DFT results

| formula | space group | functional | result |
|---|---|---|---|
| Ga₄Ag₂Ba₃ | C2/m | r2SCAN | average atomic basin volume of barium from Bader analysis 29.7 Å^3; average atomic basin volume of silver from Bader analysis 29.9 Å^3; average atomic basin volume of gallium from Bader analysis 28.7 Å^3 |
| NpRb₂Br₆ | P4/mnc | r2SCAN+U | mean atomic volume 37.3 A^3/atom |